Calculated properties

With r2SCAN+D3(BJ)-ATM, we obtain for GaIn4N5 [Imm2] an E_form of -0.2 eV atom⁻¹.